Within r2SCAN, the (111) facet of ZrTi$_{3}$ (Pmmn) is found to have a surface energy γ of 2.09 J m⁻².
The (311) facet of Ba$_{2}$PbTiO$_{6}$ (Fm$\bar{3}$m) was studied in r2SCAN, where its surface energy γ equals 0.99 J m⁻².